Simulation summary

Formula  Space group  System  Theory  Remark  Result
cubic YZn2  Fd-3m  at the lattice parameters of HfZn2  DFT-r2SCAN  -  bulk modulus B_0 141 GPa
tetragonal ZrAgZnC2  I-4m2  -2.4% biaxial strain in (001), no Poisson relaxation  PET-OMAD-S (machine-learned potential)  without LO-TO splitting  highest Γ-point phonon frequency 686 cm⁻¹